According to DFT-r2SCAN, BeCo2B2 (P4/mbm) has a formation energy per atom of -0.28 eV atom⁻¹.
At the r2SCAN+rVV10 level, Na5OsO6 (C2/m) shows an atomic volume of 11.6 Å³ per atom.
At the r2SCAN+rVV10 level, NaBiTi2O6 (sodium bismuth titanate) (Cmc2_1) (remark: without LO-TO splitting) shows a highest Γ-point phonon frequency of 878 1/cm.
At the DFT-PBE level, Ho2ReOsB4 (Pmn21) shows a ρ of 12.45 g/cm^3, an E_hull (compound itself excluded from the hull) of 6 meV atom⁻¹ and a total DOS at the Fermi energy of 0.52 per eV per atom.
According to DFT-r2SCAN, CaCr2Se4 (Imma) has an atomic volume of 22.6 Å³ per atom.
At the DFT-PBE level, CuTiF6 (P-1) shows a ρ of 3.29 g/cm^3, an E_hull (compound itself excluded from the hull) of -5 meV atom⁻¹ and an atomization energy per atom of 4.65 eV atom⁻¹.
At the DFT-r2SCAN level, TiNiN2 (I4_1/amd) shows a maximum local moment m_max of 1.34 μ_B, a magnetization of 0.00 T and an E(lowest non-FM order) − E(FM) of -249 meV per magnetic atom.
According to DFT-PBE, ScHS (P6_3/mmc) has an atomic volume of 12.6 Å³ per atom.